{"compound": "α-cristobalite SiO₂(101) surface with 2.4 OSi(CH3)3 and 2.4 OH groups per nm²", "system": "Cl atom (bonded to C of the surface; accepting an H bond from O) of reacted Cl2 (split into CH3Cl (with CH3 from the slab, with no bond to the surface) and Cl (on Si)), 0.61 nm⁻² coverage", "method": "r2SCAN+rVV10", "remark": "one of several forms of this termination; other products may be lower", "chlorine–carbon bond distance to the surface [Å]": 1.79, "H···acceptor distance of the hydrogen bond accepted from O [Å]": 2.27, "z − z(top heavy atom of the adsorbate-free surface) [Å]": -1.0}